Calculated properties

We ran r2SCAN+rVV10 on an isolated slab with 8 metal-atom layers built from bulk P21/c ZrO2 in the (111) orientation (before adsorption) (remark: not checked against measurements) and found that its mean bond length of O bound to 2 cations (at the surface) is 2.01 Å, its mean Bader charge of O bound to 2 cations (at the surface) is -1.26 e, its mean bond length of O bound to 3 cations (at the surface) is 2.16 Å, its mean Bader charge of O bound to 3 cations (at the surface) is -1.34 e, its mean bond length of O bound to 4 cations (at the surface) is 2.22 Å and its mean Bader charge of O bound to 4 cations (at the surface) is -1.35 e.

When a free-standing (001) film of 12 cation layers cut from monoclinic (P21/c) Hf0.5Zr0.5O2 (Hf and Zr in alternate planes, bare) is calculated with r2SCAN+rVV10 (remark: not checked against measurements), the mean bond length of O bound to 2 cations (at the face with the higher vacuum level) is 2.04 Å, the mean Bader charge of O bound to 2 cations (at the face with the higher vacuum level) is -1.28 e, the mean bond length of O bound to 3 cations (at the face with the higher vacuum level) is 2.05 Å, the mean Bader charge of O bound to 3 cations (at the face with the higher vacuum level) is -1.28 e, the mean bond length of O bound to 4 cations (at the face with the higher vacuum level) is 2.24 Å and the mean Bader charge of O bound to 4 cations (at the face with the higher vacuum level) is -1.37 e.